Simulation summary

Q: What does HSE06+D3 give for SnTiZrS₆ [R3, rhombohedral] (-1% biaxial strain in the (0001) plane)?
A: The (0001) out-of-plane strain is 0.501 %.

Q: What does DFT-r2SCAN give for Ni₂TiSi₆ [P3̄m1, trigonal] (-1% biaxial strain in the (0001) plane)?
A: The (0001) out-of-plane strain is 0.564 %.

Task: estimate the DFT-r2SCAN result for MoP [P63/mmc] (-2% biaxial strain in the (0001) plane).
Answer: (0001) out-of-plane strain 1.414 %

Task: estimate the HSE06+D3 result for BTe3O3F15 [P63/m] (-3% biaxial strain in the (0001) plane).
Answer: (0001) out-of-plane strain 0.584 %

Q: What does DFT-r2SCAN give for Ni₂Nb [P6₃/mmc, hexagonal] (-3% biaxial strain in the (0001) plane)?
A: The (0001) out-of-plane strain is 2.344 %.

Q: What does DFT-r2SCAN give for BC₂V₆ [R3̄, rhombohedral] (+0.5% biaxial strain in the (0001) plane)?
A: The (0001) out-of-plane strain is -0.206 %.

Q: What does r2SCAN+D3(BJ) give for Sn₃TaS₈ [P3̄m1, trigonal] (-1% biaxial strain in the (0001) plane)?
A: The (0001) out-of-plane strain is 0.598 %.

Task: estimate the DFT-r2SCAN result for Zn8S5Se2Te [P3m1] (+1.5% biaxial strain in the (0001) plane).
Answer: (0001) out-of-plane strain -0.880 %

Task: estimate the DFT-HSE06 result for 21H-silicon carbide (+1% biaxial strain in the (0001) plane).
Answer: (0001) out-of-plane strain -0.199 %

Task: estimate the DFT-r2SCAN result for V₂Ti₂C₃ [R3m, rhombohedral] (-2% biaxial strain in the (0001) plane).
Answer: (0001) out-of-plane strain 1.141 %

Q: What does DFT-PBEsol give for AlTi₄N₃ [P6₃/mmc, hexagonal] (-2.4% biaxial strain in the (0001) plane)?
A: The (0001) out-of-plane strain is 1.380 %.

Q: What does rev-vdW-DF2 give for Ac₂SiI₂ [P3̄m1, trigonal] (+1% biaxial strain in the (0001) plane)?
A: The (0001) out-of-plane strain is -0.882 %.